{"formula": "TiCo₂Al₅", "sg": "No. 139", "xc": "hybrid DFT (HSE06)", "electronic density of states near the Fermi level (within about 0.4 eV) [states/eV per atom]": 0.260}
{"formula": "HfGeSe4", "sg": "I41/a", "xc": "hybrid DFT (HSE06)", "electronic density of states near the Fermi level (within about 0.4 eV) [states/eV per atom]": 0.129}